Within DFT (r2SCAN), a slab cut parallel to the (100) plane of MnAl (manganese aluminum) (slab thickness of about 8 Å, surface indexed in the ordered cell) is found to have a total magnetic moment per atom of 1.55 Bohr magnetons per atom.
Within HSE06+D3(BJ), a neutral Se vacancy in Nb2Pt3S8Se2 [P-3m1] (45-atom cell) (remark: doubtful: the cells may differ in a second way, such as a distortion that only some of them made, so their differences needn't come from the stated change) is found to have an average DOS within approximately ±0.4 eV of the Fermi level of 0.232 states/eV per atom.